Ga35RuN36 [Cm]
functional: DFT-r2SCAN
calculated band gap: 0.18 eV

PtCu3 [Pm-3m], (111)-oriented surface
functional: DFT-r2SCAN
adsorption energy of F by r2SCAN: -0.375 eV

Ho6NiBi2 [P-62m], (10-10)-oriented surface
functional: DFT-r2SCAN
work function: 3.28 eV

BaPd3Sn [I4mm]
functional: r2SCAN+rVV10
volume: 22.2 Å³ per atom

La3Ru8B6 [Fmmm], (010)-oriented surface
functional: DFT-r2SCAN
remark: on the La3Ru2 side of (010), O next to La and Ru, H to Ru
energy of H2O's fragments side by side in r2SCAN: -2.99 eV

Ti8O13 [R-3]
functional: r2SCAN+U+rVV10
density: 3.91 g/cm³
energy above competing phases: 38 meV/atom

Hf3Al [P63/mmc], (20-21)-oriented surface, slab: large
functional: RPBE
adsorption energy of CO by RPBE: -3.266 eV

Hf2ZnAl5 [Pbam]
functional: DFT-r2SCAN
density: 7.00 g/cm³
energy above competing phases: 9 meV/atom
cohesive energy: 4.44 eV/atom
states at Fermi level: 0.28 per eV per atom